DFT results

[r²SCAN] Ti8ON3 in No. 12: net moment = 0.00 μB/atom
[r²SCAN+rVV10] F-43m CdTe(110) on Fd-3m Si(111), fit 4: shortest distance across = 2.52 Å
[r²SCAN] gamma-yttrium disilicate: electronic permittivity by r2SCAN = 3.09
[r²SCAN] interface between Au3Nb and amorphous HfSiO4 (remark: a learned potential made the glass; this method failed a lab check: effective work function on HfO₂): effective work function = 4.70 eV
[r²SCAN+rVV10 with HSE06 band edges] NiPS3 (001)/MoSe2 (0001): valence offset (film less substrate) = -1.48 eV, conduction offset (film less substrate) = 0.110 eV
[r²SCAN+rVV10 with HSE06 band edges] Nb (100)/AgScO2 (01-12) (remark: this method failed a lab check: a barrier's change between two metals on one substrate): electron barrier = 1.04 eV, hole barrier = 2.48 eV
[r²SCAN with HSE06 band edges] Tb on top of GaP (110) (remark: this method failed a lab check: a barrier's change between two contacts on one III–V crystal; this method failed a lab check: a barrier's change between two nitrides or other such compounds on Si or Ge; 4f levels left out): electron barrier = 1.16 eV, hole barrier = 1.08 eV
[r²SCAN+rVV10] Sr (0001)/FeSi (100): shortest distance across = 2.83 Å, interface dipole = -1.88 eV